Within r²SCAN+rVV10, RbK2BAs2 (C2/c) is found to have a quadrupole coupling size (K) of 2.02 MHz, a highest NQR line (K) of 1.05 MHz, a field gradient Vzz (B) of -2.59 ×10²¹ V/m², a field gradient's asymmetry (B) of 0.01, a quadrupole coupling size (B) of 2.54 MHz and a highest NQR line (B) of 1.27 MHz.
TiZn (P4/mmm) was studied in r²SCAN, where its quadrupole coupling size (Zn) equals 12.4 MHz and its highest NQR line (Zn) equals 3.72 MHz.
HfZrTi2P2 (I4mm) was studied in r²SCAN, where its quadrupole coupling size (Zr) equals 25.2 MHz, its highest NQR line (Zr) equals 7.55 MHz, its field gradient Vzz (Ti) equals -2.62 ×10²¹ V/m², its field gradient's asymmetry (Ti) equals 0.43, its quadrupole coupling size (Ti) equals 15.6 MHz and its highest NQR line (Ti) equals 3.28 MHz.
Within r²SCAN+rVV10, Cs2ZnTe2 (Ibam) is found to have a quadrupole coupling size (Zn) of 2.47 MHz, a highest NQR line (Zn) of 0.654 MHz, a field gradient Vzz (Te) of -21.3 ×10²¹ V/m² and a field gradient's asymmetry (Te) of 0.29.
Within r²SCAN+rVV10, C13H14Cl2CoN2 (P21/m) is found to have a quadrupole coupling size (Co) of 63.9 MHz and a highest NQR line (Co) of 13.0 MHz.
Within r²SCAN, Ca2Ni3CuSb4 (P-4m2) is found to have a quadrupole coupling size (Cu) of 1.78 MHz and a highest NQR line (Cu) of 0.891 MHz.
Within r²SCAN, Zr2Ru3In (P4/mmm) is found to have a quadrupole coupling size (In) of 102 MHz and a highest NQR line (In) of 17.0 MHz.
Within r²SCAN+rVV10, RbCaHgCl5 (C2/c) is found to have a quadrupole coupling size (Ca) of 2.52 MHz and a highest NQR line (Ca) of 0.540 MHz.
Within r²SCAN+rVV10, K2Cu2TiTe4 (C222) is found to have a quadrupole coupling size (Ti) of 2.71 MHz, a highest NQR line (Ti) of 0.580 MHz, a field gradient Vzz (Te) of 13.5 ×10²¹ V/m² and a field gradient's asymmetry (Te) of 0.66.
Ca3ZnIn3Ge2 (P-62m) was studied in r²SCAN, where its quadrupole coupling size (Zn) equals 0.977 MHz, its highest NQR line (Zn) equals 0.293 MHz, its field gradient Vzz (In) equals -4.87 ×10²¹ V/m², its field gradient's asymmetry (In) equals 0.08, its quadrupole coupling size (In) equals 91.0 MHz and its highest NQR line (In) equals 15.2 MHz.
Within r²SCAN, Ti2Cu3Si (P63/mmc) is found to have a quadrupole coupling size (Cu) of 9.82 MHz, a highest NQR line (Cu) of 4.93 MHz, a field gradient Vzz (Si) of 0.47 ×10²¹ V/m² and a field gradient's asymmetry (Si) of 0.00.
Within r²SCAN+rVV10, DySBr (Pmmn) is found to have a quadrupole coupling size (Br) of 59.7 MHz and a highest NQR line (Br) of 30.4 MHz.